| Crystal | Space group | Method | Result |
|---|---|---|---|
| Li2AlB2 (lithium aluminum boride) | R-3m | PBE | ΔHf -0.11 eV per atom |
| PtCuBe2 | P4/mmm | PBEsol | cell volume per atom 10.5 Å³ per atom |
| NaNH2 | Fddd | the Bethe-Salpeter equation (on r2SCAN's bands) | BSE-calculated electron–hole binding energy of the lowest-lying spin-singlet exciton 0.954 eV; energy offset ΔE of the lowest optically bright exciton from the lowest singlet state 0.000 meV; energy difference ΔE between the first non-dark singlet state and the lowest singlet state 0.000 meV; total oscillator strength of the first bright excitonic transition 1.31 per nm³; first bright exciton's oscillator strength in its most strongly absorbed polarisation 3.9 per nm³; ΔEST 212.4 meV |
| ZnPtTeO6 | P321 | r²SCAN | ΔHf -1.06 eV per atom |
| double perovskite Ba2MgOsO6 | - | r²SCAN | maximum magnetic moment on an individual atom 0.89 μB; magnetization 0.18 T; absolute spin polarisation at the Fermi level 100 %; energy advantage of parallel spin alignment over the best alternative arrangement 18 meV per magnetic atom |
| SCl4 | Cmmm | r2SCAN+rVV10 | cell volume per atom 22.6 Å³ per atom |
| Cs3BeH5 (cesium beryllium hydride) | I4/mcm | r2SCAN+rVV10 | cell volume per atom 20.7 Å³ per atom |
| CsMn4As3 (cesium manganese arsenide) | P4/mmm | r2SCAN+rVV10, averaged at 300 K | avg. mh* 0.90 m_0 |
| KZr3AsS4 | P2/m | r2SCAN+rVV10 | fraction of incident solar radiation absorbed by a flat surface 66 %; plasmonic quality factor −ε1/ε2 at 633 nm 0.00; reflectance R at λ = 633 nm 12 %; daylight transmittance at a film thickness of 10 nm 74 %; difference in %R between polarizations (λ = 633 nm) 4 points; second-highest principal plasma energy divided by the highest 0.92 |
| AgCrGeS4 | P2/m | r2SCANh | r2SCANh band gap 0.92 eV; r²SCANh direct–fundamental gap difference 0.41 eV |
| TlBiS2 (thallium bismuth sulfide) | R-3m | r2SCAN+rVV10 | lowest zone-center optical phonon frequency 42 1/cm; maximum phonon frequency ω_max at Γ (with NAC) 246 1/cm; average polar-mode frequency ⟨ω⟩ 78 1/cm |
| hexagonal Sb2Te | - | r2SCAN+rVV10 | plasmonic quality factor −ε1/ε2 at 633 nm 0.22; reflectance R at λ = 633 nm 72 %; daylight transmittance at a film thickness of 10 nm 9 %; difference in %R between polarizations (λ = 633 nm) 1 points; imaginary part of the interband dielectric function averaged over 800–2500 nm 49.4; average C_abs/V of a small sphere in water (λ = 700–1350 nm) 1.9 μm² per μm³ |
| NaHCl2 | R-3m | r2SCAN+rVV10 | cell volume per atom 22.1 Å³ per atom |
| Zn4BeO5 (zinc beryllium oxide) | I-4 | HSE06 | computed bandgap 3.20 eV |
| (HF)3(NF3) | R3 | r2SCAN+D4 | computed direct gap Eg^dir 7.75 eV |
| GeP2Br2 | P21 | r2SCAN+rVV10 | mass density 3.63 g cm⁻³; formation energy ΔEcp relative to the most competing phases 38 meV per atom; cohesive energy of the solid 3.14 eV per atom |